DFT results

DFT-r2SCAN run on Pd8InGa2 (Immm), (001) surface, 12.1 Å film finished: E_vac − E_F = 4.8 eV
BEEF-vdW run on rhombohedral In5Sn (10-10) surface (R32, no. 155), 9.9 Å thick film finished: E_vac − E_F = 4.1 eV